crystal & symmetry & system & theory & theoretical smallest direct gap [eV] & experiment \\
\hline
Ca2ZrTiO6 (calcium zirconium titanium oxide) & I4/m, #87 & on the lattice of Sr2ZrTiO6 & hybrid DFT (HSE06) & 4.214 & - \\
MgTiO3 & Cm & - & hybrid DFT (HSE06) & 4.182 & MgTiO3 (R-3): band gap 3.7 eV (298 K) \\
calcium titanium sulfide (CaTiS3) & P4mm, #99 & - & MS2 & 0.836 & - \\
AlBaGeH & P3m1, #156 & -0.75% uniaxial strain along [0001] & DFT (r2SCAN) & 1.423 & - \\